Calculated properties

PBEsol on r2SCAN geometries run on monoclinic HfO2(001) between TaN(001) electrodes, Cl on O's site (2.2 Å into the monoclinic HfO2(001) from the electrode's outer plane; nearest its centre are Cl at 0.0 Å, Ta at 2.5 Å and Hf at 2.5 Å) in a stack (remark: atoms' shifts narrowly missed their lab check; one small model of the interface; the stack has a lower, rebuilt form) finished: initial-state Ta 4f binding-energy shift caused by the defect (one atom 2.5 Å from the defect's centre) = -0.12 eV, initial-state Hf 4f binding-energy shift caused by the defect (one atom 2.5 Å from the defect's centre) = 0.16 eV, initial-state Hf 4f binding-energy shift caused by the defect (one atom 2.6 Å from the defect's centre) = 0.06 eV, initial-state O 1s binding-energy shift caused by the defect (one atom 2.7 Å from the defect's centre) = 0.15 eV, initial-state N 1s binding-energy shift caused by the defect (one atom 2.8 Å from the defect's centre) = -0.05 eV, initial-state O 1s binding-energy shift caused by the defect (one atom 2.8 Å from the defect's centre) = -0.14 eV